## Bi25MnO40 (space group C2, #5)
r2SCAN+U results
saturation magnetization: 0.021 T

## EuFe4Al8 (space group I4/mmm)
r²SCAN results
saturation magnetization: 0.055 T
P(EF): -52 %

## K4La3PuTe8 (space group R-3m, #166)
r2SCAN+rVV10 results
saturation magnetization: 0.096 T

## CuMnPu2O8 (space group Cmmm, #65)
r2SCAN+U results
saturation magnetization: 0.65 T

## K4ScPu3S8 (space group R-3m, #166)
r2SCAN+rVV10 results
saturation magnetization: 0.42 T

## YMnRuC2 (space group I-4m2, #119)
r²SCAN results
saturation magnetization: 0.43 T
P(EF): -8 %

## C8H6EuNO8 (space group P-1)
r2SCAN+rVV10 results
saturation magnetization: 0.27 T

## Ag6ScF12 (space group R-3, #148)
r²SCAN results
saturation magnetization: 0.12 T
P(EF): -100 %

## CaEuAu2Sb2 (space group P3m1, #156)
r2SCAN+rVV10 results
saturation magnetization: 0.54 T
P(EF): 69 %

## Zr5Sb3 (space group P63/mcm)
r²SCAN results
saturation magnetization: 0.085 T
P(EF): 23 %

## Fe3Co2Pt4 (space group C2/m)
r²SCAN results
saturation magnetization: 1.40 T
P(EF): -47 %

## Cu3NiCr8S16 (space group R3m, #160)
r²SCAN results
saturation magnetization: 0.48 T
P(EF): 69 %

## La2Sc2Ge2H (space group I4/mmm, #139)
r²SCAN results
saturation magnetization: 0.20 T
P(EF): 45 %

## Ba7BiSe5 (space group Cmcm, #63)
r2SCAN+rVV10 results
saturation magnetization: 0.023 T
P(EF): 45 %

## ScFe4Ga (space group F-43m)
r²SCAN results
saturation magnetization: 1.25 T
P(EF): -51 %

## Sc2Ge (space group P4/nmm, #129)
r²SCAN results
saturation magnetization: 0.017 T
P(EF): 12 %